{"compound": "Tl₂HfZrS₄Cl₂", "space_group": "Pm, no. 6", "method": "PBEsol", "remark": "doubtful", "direction-averaged hole mass mh (harmonic mean) [m0]": 0.782}
{"compound": "Heusler MnFe₂Si", "system": "+1.5% uniaxial strain along [001]", "method": "PBEsol", "D(E) averaged from about 0.2 eV below to about 0.2 eV above EF [states/eV per atom]": 0.957, "⟨vF⟩ [10⁵ m/s]": 1.360, "spin polarisation in the vicinity of the Fermi level [%]": 97.81, "largest on-site spin moment [Bohr magnetons]": 2.401, "total energy per atom referenced to zero strain [meV atom⁻¹]": 0.030, "applied uniaxial stress (σ > 0 for tension) [GPa]": 0.629}